We ran G0W0@r2SCAN on Pd2HfSe2S4 [P-3m1] (start: r²SCAN, carriers: electrons) and found that its G0W0 electron effective mass along the lightest direction is 0.62 m0, its G₀W₀ conduction-band effective mass in the heavy-mass direction is 3.81 m0, its assured conduction-band density of states effective mass in the G0W0 approximation is 2.19 m0, its electron complexity factor (G0W0) is 9 and its assured electron complexity factor (G0W0) is 7.7.
When Al4As2S3 [Cmc21] (start: r²SCAN, carriers: electrons) is calculated with G0W0@r2SCAN, the G0W0 electron effective mass along the lightest direction is 0.29 m0, the G₀W₀ conduction-band effective mass in the heavy-mass direction is 1.37 m0, the assured conduction-band density of states effective mass in the G0W0 approximation is 1.19 m0, the electron complexity factor (G0W0) is 7.5 and the assured electron complexity factor (G0W0) is 3.3.
We ran G0W0@r2SCAN on cubic barium zirconate [Pm-3m] (start: r²SCAN, carriers: electrons) and found that its G0W0 electron effective mass along the lightest direction is 0.57 m0, its G₀W₀ conduction-band effective mass in the heavy-mass direction is 0.57 m0, its assured conduction-band density of states effective mass in the G0W0 approximation is 0.99 m0, its electron complexity factor (G0W0) is 2.3 and its assured electron complexity factor (G0W0) is 2.3.
We ran G0W0@r2SCAN on TlYTe$_4$ [I4/mcm] (start: r²SCAN, carriers: electrons) and found that its G0W0 electron effective mass along the lightest direction is 0.29 m0, its G₀W₀ conduction-band effective mass in the heavy-mass direction is 1.37 m0, its assured conduction-band density of states effective mass in the G0W0 approximation is 1.60 m0, its electron complexity factor (G0W0) is 8.1 and its assured electron complexity factor (G0W0) is 8.1.